First-principles data

1. wurtzite GaN in P63mc, Au on Ga's site, charge -1, spin 1/2, about C3v symmetry, nucleus: Ga with 4 N at 1.92 to 1.96 Å, 3.21 Å from the atom with the most spin, mean of 3 alike: r2SCAN on HSE06 geometries C<sub>Q</sub>(⁶⁹Ga) 8.69 MHz, spin-up minus spin-down electron count in the atom's Voronoi cell -0.001 electrons
2. β-Ga2O3 in C2/m, Be on Ga's site next to In on Ga's site, charge +1, spin 1, on the Ga site with 4 O at a mean 1.84 Å and the Ga site with 6 O at a mean 2.00 Å, about C1 symmetry, nucleus: Ga with 6 O at 1.91 to 2.11 Å, 4.19 Å from the atom with the most spin: DD-PBE0 on HSE06 geometries (remark: the sign means little, as η is near 1) C<sub>Q</sub>(⁶⁹Ga) 16.0 MHz